DFT results

Within DFT (r2SCAN), gamma′-trinickel aluminide (Pm-3m) (+3.6% biaxial strain in the (110) plane, other dimensions held) is found to have a wavenumber of the lowest-lying optical phonon at the Brillouin zone centre (negative if imaginary) of 186.9 cm⁻¹.
As3Cs2K2Mg4Sb (I4mm) (+1.5% biaxial strain in the (001) plane, other dimensions held) was studied in optB88-vdW, where its elastic strain energy equals 2.672 meV/atom and its average in-plane stress (σxx + σyy)/2 (tensile > 0) equals 0.925 GPa.